First-principles data

At the r2SCAN level, an O atom (bonded to 1 In, 2 Ga and 1 Zn; 3.89 Å from the defect) at interstitial H (charge +1; as a hydroxyl; nearest metals Ga at 2.4 Å, Zn at 2.5 Å, In at 2.9 Å, Zn at 2.9 Å and Zn at 3.0 Å) in low-density a-InGaZnO₄ model with ρ = 5.24 g·cm⁻³ (remark: not checked against measurements; a learned potential made the glass; includes a lasting rearrangement of the glass; without the cell's charged background, about 0.2 eV higher per unit of positive charge; with the core hole its sign may differ) shows an initial-state O 1s binding-energy shift (relative to its element's mean in the defect-free film) of 1.02 eV and an initial-state O 1s binding-energy shift (relative to the same atom without the defect) of 0.01 eV.